[PET-OMat-S (machine-learned potential)] VCr3B2 in Fmm2, -0.8% uniaxial strain along [001]: lowest optical phonon at the zone centre (negative if imaginary) = -194.0 cm⁻¹
[DFT-HSE06] AuBiF4 in I4_1/amd: calculated smallest direct gap = 3.607 eV, hole mass (harmonic mean over directions) = 6.184 m_e
[DFT (LDA)] Ga2SbTe3Se in Cm (remark: doubtful: it includes the strain energy of another functional's geometry): energy of formation = -0.15 eV/atom
[DFT-PBEsol] MgIn2S2Te2 in C2: mean electron mass = 0.17 m_e
[rVV10] Sn2Se3 in R-3m: volume = 27.1 Å³/atom
[MACE-MPA-0 (machine-learned potential)] Zr4NiRu in I422: energy of formation = -0.35 eV/atom
[DFT-HSE06] HgSc2Se2Te2 in C2, +3% biaxial strain in the (001) plane, other dimensions held: calculated band gap = 1.75 eV
[DFT-HSE06] BiNbO4 in C2/c, -2% biaxial strain in the (001) plane: longest distance from Bi to its first shell of neighbours = 2.608 Å
[MACE-MPA-0 (machine-learned potential)] HgBiOSe in C2 (remark: doubtful): bulk modulus = 26 GPa
[PET-OMAD-S (machine-learned potential)] HfNb3 in P4/mmm: bulk modulus = 129 GPa
[DFT-PBEsol] IrRhCdPb in F-43m, on the lattice of IrRhCdGa: lowest optical phonon at the zone centre (negative if imaginary) = 158.6 cm⁻¹
[DFT-r2SCAN] CaSnTeO6 in P312: hole mass (harmonic mean over directions) = 3.556 m_e